DFT results

Formula & Symmetry & System & Functional & Mean distance from Fe to its 12 nearest neighbours [Å] & Mean distance from Ag to its 12 nearest neighbours [Å] \\
\hline
Co₈FeAg & P2/c & 2:2 superlattice & DFT-PBEsol & 2.542 & 2.572 \\